We ran r²SCAN on W2Si in I4/mcm, No. 140 and found that its calculated band gap is 0.00 eV.